DFT results

According to r²SCAN+rVV10, La2H5 in No. 166 has a density of 5.00 g/cm³, a cohesive energy (E_coh) of 3.59 eV atom⁻¹ and a DOS at the Fermi level of 0.128 per eV per atom.
At the rev-vdW-DF2 level, BiPoBr in R-3m shows a magnetic moment per atom of 0.00 μ_B/atom.
At the strained cells' stresses (r²SCAN) level, NaAlS2 in R-3m (temperature: 300, bands: hse06, carriers: holes, doping: 19) shows a P-wave modulus (AMSET input) of 125 GPa.
According to TASK, CuSiSe2Br in No. 31 has a calculated min. direct gap minus E_g (TASK mGGA) of 0.00 eV.